Computed values

wurtzite AlN doped with 8.33% Y on the cation sites, with the dopants aligned in continuous columns along the c axis (stress-free, Al44Y4N48 cell, single domain) was studied in HSE06 hybrid DFT (remark: the same calculation in r2SCAN+rVV10 missed its lab check), where its piezoelectric modulus d33 equals 6.1 pm/V, its piezoelectric modulus d31 equals -2.6 pm/V, its piezoelectric modulus d15 equals -3.4 pm/V and its d33,f with in-plane substrate clamping, along c equals 4.46 pm/V.